Simulation summary

single Mo adatom on a single pseudomorphic layer of Ru on W(110); DFT-PBEsol (remark: the clean slab's structure differs between functionals; the added element's arrangement is assumed); energy change on exchange with a top-layer atom 0.342 eV
isolated Pd adatom on Cu(100); r²SCAN+rVV10; energy change on exchange with a top-layer atom -0.170 eV